Formula; Symmetry; Theory; Result
GdNiGe₃; Cmmm; r2SCAN; "average volume of gadolinium atoms by Bader partitioning 17.5 Å^3; average volume of nickel atoms by Bader partitioning 14.1 Å^3; average volume of germanium atoms by Bader partitioning 19.6 Å^3"
Y3Ni3Ge; C2/m; r2SCAN; "average volume of yttrium atoms by Bader partitioning 16.6 Å^3; average volume of nickel atoms by Bader partitioning 21.4 Å^3; average volume of germanium atoms by Bader partitioning 20.6 Å^3"
In₂S₅; Cc; r²SCAN+rVV10; "average volume of indium atoms by Bader partitioning 17.5 Å^3; average volume of sulfur atoms by Bader partitioning 26.0 Å^3"
AsPS₄; P1̄; r²SCAN+rVV10; "average volume of arsenic atoms by Bader partitioning 18.3 Å^3; average volume of phosphorus atoms by Bader partitioning 9.8 Å^3; average volume of sulfur atoms by Bader partitioning 29.3 Å^3"
2H-YCuO₂; P6₃/mmc; r2SCAN; "average volume of yttrium atoms by Bader partitioning 12.7 Å^3; average volume of copper atoms by Bader partitioning 19.3 Å^3; average volume of oxygen atoms by Bader partitioning 14.6 Å^3"
Bi2Ta6O19; P63/mcm; r2SCAN; "average volume of bismuth atoms by Bader partitioning 15.7 Å^3; average volume of tantalum atoms by Bader partitioning 8.9 Å^3; average volume of oxygen atoms by Bader partitioning 13.5 Å^3"
Zn₂In₃Ga₇; P2/m; r2SCAN; "average volume of zinc atoms by Bader partitioning 16.6 Å^3; average volume of indium atoms by Bader partitioning 23.7 Å^3; average volume of gallium atoms by Bader partitioning 19.9 Å^3"
beta-AgIO₃; -; r²SCAN+rVV10; "average volume of silver atoms by Bader partitioning 17.8 Å^3; average volume of iodine atoms by Bader partitioning 16.6 Å^3; average volume of oxygen atoms by Bader partitioning 13.6 Å^3"
MgSi(BO₃)₂; R3̄; r2SCAN; "average volume of magnesium atoms by Bader partitioning 4.8 Å^3; average volume of silicon atoms by Bader partitioning 2.5 Å^3; average volume of boron atoms by Bader partitioning 1.4 Å^3; average volume of oxygen atoms by Bader partitioning 12.0 Å^3"
C₇H₆ClNO; P2₁/c; r²SCAN+rVV10; "average volume of carbon atoms by Bader partitioning 10.2 Å^3; average volume of hydrogen atoms by Bader partitioning 5.6 Å^3; average volume of oxygen atoms by Bader partitioning 16.1 Å^3; average volume of nitrogen atoms by Bader partitioning 12.1 Å^3; average volume of chlorine atoms by Bader partitioning 29.2 Å^3"
Ca2MgPt2Ga3; Cm; r2SCAN; "average volume of calcium atoms by Bader partitioning 14.0 Å^3; average volume of magnesium atoms by Bader partitioning 8.0 Å^3; average volume of platinum atoms by Bader partitioning 30.2 Å^3; average volume of gallium atoms by Bader partitioning 21.0 Å^3"
La2PdGa2; C2/m; r2SCAN; "average volume of lanthanum atoms by Bader partitioning 24.6 Å^3; average volume of palladium atoms by Bader partitioning 25.3 Å^3; average volume of gallium atoms by Bader partitioning 25.4 Å^3"